DFT results

| Formula | Symmetry | Method | Result |
|---|---|---|---|
| HgTa2S4 | P2/c | r2SCAN+rVV10 | crystal density 7.95 g/cm^3; E_compound − E_competing phases 2 meV per atom; E_coh 5.29 eV/atom; electronic DOS g(EF) 0.63 per eV per atom |
| CaCu2SiSe4 | I-42m | r2SCAN+rVV10 | heat of formation -0.79 eV/atom |